First-principles data

SiI3OC(CH3)(CHC(CH3)(O)) adsorbed on Ni/Si-terminated NiSi(010) (axes b < a < c)
functional: rev-vdW-DF2
remark: a lower, chelated state may have been missed
internal O-Si bond length of the adsorbate: 1.61 Å
largest Si-I bond length inside the adsorbate: 2.52 Å